DFT results

Q: What does transition-state theory on HSE06-D3(BJ)//r2SCAN+rVV10 give for bis(ethylcyclopentadienyl)ruthenium adsorbed on a full inhibitor layer of HCOOH (bound by HCOOH + OH* → CHO2* + H2O; 1.4 per nm²) on methylated amorphous SiO2 (a model of SiOCH), with 2.8 Si-CH3 and 1.4 OH per nm² (1.45 nm² cell, gas at 10 Pa) (remark: not checked against measurements; one patch of a glass that a learned potential made; the slab may have a lower form; with estimated vibrations)?
A: The log₁₀ of the equilibrium fractional surface coverage of the undissociated molecule at 250 °C, reactions excluded is -7.7.

Q: What does transition-state theory on ωB97M-V//r2SCAN+rVV10 give for (dimethylamino)trimethylsilane adsorbed on β-Si3N4(0001) with mixed OH/NH termination (6.0 and 6.0 groups per nm², respectively) (1.50 nm² cell, gas at 10 Pa) (remark: not checked against measurements; the slab has a lower form)?
A: The log₁₀ of the equilibrium fractional surface coverage of the undissociated molecule at 250 °C, reactions excluded is -5.5.

Q: What does transition-state theory on rev-vdW-DF2//r2SCAN+rVV10 give for MoCl5 adsorbed on a full inhibitor layer of hexanethiol (bound by HexSH → C6H13S* + ½ H2; 6.1 per nm²), less one molecule per cell, on bare W(110) (1.48 nm² cell, gas at 10 Pa) (remark: not checked against measurements; each molecule is taken to wait as the bound ion; it binds more strongly between the inhibitors; the adsorbed precursor is ionized, so this holds only at about one per cell; the reference layer relaxed to a lower form; with estimated vibrations)?
A: The log₁₀ of the equilibrium fractional surface coverage of the undissociated molecule at 400 °C, reactions excluded is -2.5.

Q: What does transition-state theory on r2SCAN+rVV10 give for trichloro(cyclopentadienyl)hafnium adsorbed on a full inhibitor layer of butanethiol (bound by BuSH → C4H9S* + ½ H2; 6.1 per nm²), less one molecule per cell, on clean Cu(111) (1.48 nm² cell, gas at 10 Pa) (remark: not checked against measurements; with estimated vibrations)?
A: The log₁₀ of the equilibrium fractional surface coverage of the undissociated molecule at 250 °C, reactions excluded is -9.2.

Task: estimate the transition-state theory on r2SCAN+rVV10 result for MoO2Cl2 adsorbed on a full inhibitor layer of benzotriazole (bound by benzotriazole + OH* → C6H4N3* + H2O; 3.6 per nm²), less one molecule per cell, on a-Al2O3 with a surface OH coverage of 7.2 per nm² (1.11 nm² cell, gas at 10 Pa) (remark: not checked against measurements; one patch of a glass that a learned potential made; the slab has a lower form; with estimated vibrations).
Answer: log₁₀ of the equilibrium fractional surface coverage of the undissociated molecule at 400 °C, reactions excluded -4.7

Task: estimate the transition-state theory on rev-vdW-DF2//r2SCAN+rVV10 result for isopropoxodimethylaluminium adsorbed on a full inhibitor layer of acetic acid (bound by AcOH → C2H3O2* + ½ H2; 7.6 per nm²), less one molecule per cell, on clean Ru(0001) (1.57 nm² cell, gas at 10 Pa) (remark: not checked against measurements; the inhibitors move aside, over an unknown barrier; with estimated vibrations).
Answer: log₁₀ of the equilibrium fractional surface coverage of the undissociated molecule at 250 °C, reactions excluded -8.3

Q: What does transition-state theory on optB88-vdW//r2SCAN+rVV10 give for tricarbonyl(2,3-dimethylbutadiene)ruthenium adsorbed on a full inhibitor layer of 3-hexyne (bound by hexyne → C6H9* + ½ H2; 2.8 per nm²), less one molecule per cell, on pristine (100) surface of TiN (1.78 nm² cell, gas at 10 Pa) (remark: not checked against measurements; its electronic state is in doubt; the adsorbed precursor has a lower state, perhaps behind a barrier; with estimated vibrations)?
A: The log₁₀ of the equilibrium fractional surface coverage of the undissociated molecule at 250 °C, reactions excluded is -5.9.